First-principles data

According to transition-state theory on r2SCAN+rVV10, the reaction HfCl4 → HfCl3* + Cl* at a full inhibitor layer of CF3COOH (bound by CF3COOH → C2OF3* + O* + ½ H2; 3.4 per nm²) on clean (110) facet of W (1.48 nm² supercell, gas pressure 10 Pa) (remark: not checked against measurements; from a constrained structure, not a true saddle; the product can fall back, so it assumes a further step that takes 1 s; with estimated vibrations) has a log10 of the net turnover frequency in s⁻¹ at 150 °C, neglecting competing reactions of 4.2, a log10 of the net turnover frequency in s⁻¹ at 250 °C, neglecting competing reactions of 3.2 and a log10 of the net turnover frequency in s⁻¹ at 350 °C, neglecting competing reactions of 0.5.

At the transition-state theory on HSE06-D3(BJ)//r2SCAN+rVV10 level, the reaction [C2H3O2]* + MoCp2H2 → H* + [C2H3O2]MoH(C5H5)2* (MoCp2H2 = bis(cyclopentadienyl)dihydridomolybdenum) at a full inhibitor layer of acetic acid (bound by AcOH + OH* → C2H3O2* + H2O; 5.4 per nm²) on amorphous Al2O3 with 7.2 OH per nm² (1.11 nm² cell, gas at 10 Pa) (remark: not checked against measurements; a higher saddle may lie on the way; an unconfirmed saddle; one patch of a glass that a learned potential made; other bonds change too; the product can fall back, so it assumes a further step that takes 1 s; the reference layer relaxed to a lower form; the slab has a lower form; with estimated vibrations) shows a log10 of the net turnover frequency in s⁻¹ at 150 °C, neglecting competing reactions of -36.4, a log10 of the net turnover frequency in s⁻¹ at 250 °C, neglecting competing reactions of -29.6 and a log10 of the net turnover frequency in s⁻¹ at 350 °C, neglecting competing reactions of -25.4.

At the transition-state theory on r2SCAN+rVV10 level, the reaction O-H* + Ru(dmbd)(CO)3 → O-Ru(CO)3(dmbd·H)* (Ru(dmbd)(CO)3 = tricarbonyl(2,3-dimethylbutadiene)ruthenium) on OH-terminated amorphous HfO2 (6.7 OH nm⁻²) (1.19 nm² supercell, gas pressure 10 Pa) (remark: this method missed its lab check on sticking probabilities; a lower path may exist; one patch of a glass that a learned potential made; the product can fall back, so it assumes a further step that takes 1 s; with estimated vibrations) shows a log10 of the net turnover frequency in s⁻¹ at 150 °C, neglecting competing reactions of -13.8, a log10 of the net turnover frequency in s⁻¹ at 250 °C, neglecting competing reactions of -13.9, a log10 of the net turnover frequency in s⁻¹ at 350 °C, neglecting competing reactions of -14.0 and a log10 of the net turnover frequency in s⁻¹ at 450 °C, neglecting competing reactions of -14.0.

According to transition-state theory on r2SCAN+rVV10, the reaction Ru(dmbd)(CO)3 → Ru(dmbd)(CO)2* + CO* (Ru(dmbd)(CO)3 = tricarbonyl(2,3-dimethylbutadiene)ruthenium) at a full inhibitor layer of butylphosphonic acid (bound by BuPO3H2 → PC4H10O3* + ½ H2; 5.7 per nm²) on clean (0001) facet of Ru (1.57 nm² supercell, gas pressure 10 Pa) (remark: not checked against measurements; a surface atom is drawn up, over an unknown barrier; from a constrained structure, not a true saddle; includes a rearrangement of the surface; other bonds change too; the final products' energy is unknown; the reference layer relaxed to a lower form; the top may be a constrained point on the way into the layer; with estimated vibrations) has a log10 of the net turnover frequency in s⁻¹ at 150 °C, neglecting competing reactions of -71.8, a log10 of the net turnover frequency in s⁻¹ at 250 °C, neglecting competing reactions of -58.6 and a log10 of the net turnover frequency in s⁻¹ at 350 °C, neglecting competing reactions of -49.6.

At the transition-state theory on HSE06-D3(BJ)//r2SCAN+rVV10 level, the reaction Ge2H6 → Ge2H5* + H* (with the H going to the surface's N, opening one of the surface's Si-N bonds) on a-Si3N4 with 4.3 NH2/nm² and 4.3 NH/nm² (1.16 nm² supercell, gas pressure 10 Pa) (remark: r2SCAN+rVV10 missed its lab check on sticking probabilities; its edge-sharing tetrahedra may be unusually reactive; one patch of a glass that a learned potential made; the product can fall back, so it assumes a further step that takes 1 s; the slab has a lower form; with estimated vibrations) shows a log10 of the net turnover frequency in s⁻¹ at 150 °C, neglecting competing reactions of -9.6, a log10 of the net turnover frequency in s⁻¹ at 250 °C, neglecting competing reactions of -10.1, a log10 of the net turnover frequency in s⁻¹ at 350 °C, neglecting competing reactions of -10.5 and a log10 of the net turnover frequency in s⁻¹ at 450 °C, neglecting competing reactions of -10.7.

According to transition-state theory on ωB97M-V//r2SCAN+rVV10, the reaction O-H* + Ru(EtCp)2 → O-Ru(EtCp)* + EtCpH (Ru(EtCp)2 = bis(ethylcyclopentadienyl)ruthenium) at a full inhibitor layer of 2,2,6,6-tetramethyl-3,5-heptanedione (enol) (bound by Hthd + OH* → C11H19O2* + H2O; 1.4 per nm²), less one molecule per cell, on amorphous SiO2 with 4.1 OH per nm² (1.45 nm² cell, gas at 10 Pa) (remark: not checked against measurements; one patch of a glass that a learned potential made; the product can fall back, so it assumes a further step that takes 1 s; the slab has a lower form; with estimated vibrations) has a log10 of the net turnover frequency in s⁻¹ at 150 °C, neglecting competing reactions of -12.4, a log10 of the net turnover frequency in s⁻¹ at 250 °C, neglecting competing reactions of -12.8 and a log10 of the net turnover frequency in s⁻¹ at 350 °C, neglecting competing reactions of -12.6.

According to transition-state theory on optB88-vdW//r2SCAN+rVV10, the reaction Ru(dmbd)(CO)3 → Ru(dmbd)(CO)2* + CO* (Ru(dmbd)(CO)3 = tricarbonyl(2,3-dimethylbutadiene)ruthenium) at a full inhibitor layer of acetylacetone (enol) (bound by Hacac → C5H7O2* + ½ H2; 2.7 per nm²), less one molecule per cell, on clean (111) facet of Cu (1.48 nm² supercell, gas pressure 10 Pa) (remark: not checked against measurements; from a constrained structure, not a true saddle; the inhibitors move aside, over an unknown barrier; the product can fall back, so it assumes a further step that takes 1 s; with estimated vibrations) has a log10 of the net turnover frequency in s⁻¹ at 150 °C, neglecting competing reactions of -4.8, a log10 of the net turnover frequency in s⁻¹ at 250 °C, neglecting competing reactions of -7.1 and a log10 of the net turnover frequency in s⁻¹ at 350 °C, neglecting competing reactions of -8.6.

According to transition-state theory on optB88-vdW//r2SCAN+rVV10, the reaction EtOH → C2H5O* + H* (by C-H scission; EtOH = ethanol) on clean (110) facet of Mo (1.12 nm² supercell, gas pressure 10 Pa) (remark: r2SCAN+rVV10 missed its lab check on sticking probabilities; assumes that the H is carried off; with estimated vibrations) has a log10 of the net turnover frequency in s⁻¹ at 150 °C, neglecting competing reactions of 4.1, a log10 of the net turnover frequency in s⁻¹ at 250 °C, neglecting competing reactions of 3.5, a log10 of the net turnover frequency in s⁻¹ at 350 °C, neglecting competing reactions of 3.1 and a log10 of the net turnover frequency in s⁻¹ at 450 °C, neglecting competing reactions of 2.8.

At the transition-state theory on optB88-vdW//r2SCAN+rVV10 level, the reaction Mo(CO)6 → Mo(CO)5* + CO on Si(100)-(2×1), with one OH and one H on each dimer, and every OH on the same side of the row (1.18 nm² cell, gas at 10 Pa) (remark: r2SCAN+rVV10 missed its lab check on sticking probabilities) shows a log10 of the net turnover frequency in s⁻¹ at 150 °C, neglecting competing reactions of -9.1, a log10 of the net turnover frequency in s⁻¹ at 250 °C, neglecting competing reactions of -7.4, a log10 of the net turnover frequency in s⁻¹ at 350 °C, neglecting competing reactions of -6.3 and a log10 of the net turnover frequency in s⁻¹ at 450 °C, neglecting competing reactions of -5.4.

At the transition-state theory on optB88-vdW//r2SCAN+rVV10 level, the reaction MoO2Cl2 → MoOCl2* + O* on bare cubic TaN(100), distorted (1.54 nm² supercell, gas pressure 10 Pa) (remark: r2SCAN+rVV10 missed its lab check on sticking probabilities; a higher saddle may lie on the way; a structure isn't fully relaxed; its electronic state is in doubt; other bonds change too; the ideal slab's distortion is peculiar to this cell; the product can fall back, so it assumes a further step that takes 1 s; the product is barely a minimum; the saddle may be that of another motion; with estimated vibrations) shows a log10 of the net turnover frequency in s⁻¹ at 150 °C, neglecting competing reactions of -13.1, a log10 of the net turnover frequency in s⁻¹ at 250 °C, neglecting competing reactions of -10.6, a log10 of the net turnover frequency in s⁻¹ at 350 °C, neglecting competing reactions of -8.8 and a log10 of the net turnover frequency in s⁻¹ at 450 °C, neglecting competing reactions of -7.5.

At the transition-state theory on rev-vdW-DF2//r2SCAN+rVV10 level, the reaction O-H* + MoCl5 → O-MoCl4* + HCl at a full inhibitor layer of (dimethylamino)trimethylsilane (bound by SiMe3(NMe2) + H* → SiC3H9* + C2H7N; 3.9 per nm²), less one molecule per cell, on OH-terminated amorphous Ta2O5 (4.7 OH nm⁻²) (1.27 nm² supercell, gas pressure 10 Pa) (remark: not checked against measurements; a product has no bond to the surface, and might desorb; a surface atom is drawn up, over an unknown barrier; from a constrained structure, not a true saddle; one patch of a glass that a learned potential made; the slab has a lower form; the true top may be higher; with estimated vibrations) shows a log10 of the net turnover frequency in s⁻¹ at 250 °C, neglecting competing reactions of -10.6, a log10 of the net turnover frequency in s⁻¹ at 400 °C, neglecting competing reactions of -8.4 and a log10 of the net turnover frequency in s⁻¹ at 550 °C, neglecting competing reactions of -6.9.

At the transition-state theory on rev-vdW-DF2//r2SCAN+rVV10 level, the reaction [C4H9S]* + RuCp2 → C5H5* + [C4H9S]Ru(C5H5) (RuCp2 = bis(cyclopentadienyl)ruthenium) at a full inhibitor layer of butanethiol (bound by BuSH → C4H9S* + ½ H2; 5.6 per nm²), less one molecule per cell, on TiN (100), bare (1.78 nm² supercell, gas pressure 10 Pa) (remark: not checked against measurements; from a constrained structure, not a true saddle; the final products' energy is unknown; the reference layer relaxed to a lower form; with estimated vibrations) shows a log10 of the net turnover frequency in s⁻¹ at 150 °C, neglecting competing reactions of -50.0, a log10 of the net turnover frequency in s⁻¹ at 250 °C, neglecting competing reactions of -40.4 and a log10 of the net turnover frequency in s⁻¹ at 350 °C, neglecting competing reactions of -33.8.

According to transition-state theory on HSE06-D3(BJ)//r2SCAN+rVV10, the reaction C6H6N* + H2 → aniline + H* at a full inhibitor layer of aniline (bound by aniline + OH* → C6H6N* + H2O; 2.7 per nm²) on OH-terminated amorphous TiO2 (4.1 OH nm⁻²) (1.46 nm² supercell, gas pressure 10 Pa) (remark: r2SCAN+rVV10 missed its lab check on layers' densities and losses; one patch of a glass that a learned potential made) has a log10 of the net turnover frequency in s⁻¹ at 150 °C, neglecting competing reactions of -11.0, a log10 of the net turnover frequency in s⁻¹ at 250 °C, neglecting competing reactions of -7.8, a log10 of the net turnover frequency in s⁻¹ at 350 °C, neglecting competing reactions of -6.1 and a log10 of the net turnover frequency in s⁻¹ at 450 °C, neglecting competing reactions of -4.9.

According to transition-state theory on ωB97M-V//r2SCAN+rVV10, the reaction O-H* + MoO2Cl2 → O-MoOCl2(OH)* on amorphous InGaZnO4 with 6.9 OH per nm² (1.16 nm² cell, gas at 10 Pa) (remark: r2SCAN+rVV10 missed its lab check on sticking probabilities; a lower path may exist; one patch of a glass that a learned potential made; the adsorbed molecule has a nearly broken bond; the product can fall back, so it assumes a further step that takes 1 s; the slab has a lower form; with estimated vibrations) has a log10 of the net turnover frequency in s⁻¹ at 150 °C, neglecting competing reactions of -3.3, a log10 of the net turnover frequency in s⁻¹ at 250 °C, neglecting competing reactions of -2.2, a log10 of the net turnover frequency in s⁻¹ at 350 °C, neglecting competing reactions of -1.6 and a log10 of the net turnover frequency in s⁻¹ at 450 °C, neglecting competing reactions of -2.5.

At the transition-state theory on optB88-vdW//r2SCAN+rVV10 level, the reaction O-H* + MoCl5 → O-MoCl4* + HCl at a full inhibitor layer of acetic acid (bound by AcOH + OH* → C2H3O2* + H2O; 4.5 per nm²), less one molecule per cell, on hydroxylated monoclinic ZrO2(-111), with 4.5 bridging OH per nm² (1.33 nm² cell, gas at 10 Pa) (remark: not checked against measurements; an unconfirmed saddle; with estimated vibrations) shows a log10 of the net turnover frequency in s⁻¹ at 250 °C, neglecting competing reactions of 2.6, a log10 of the net turnover frequency in s⁻¹ at 400 °C, neglecting competing reactions of 1.9 and a log10 of the net turnover frequency in s⁻¹ at 550 °C, neglecting competing reactions of 1.5.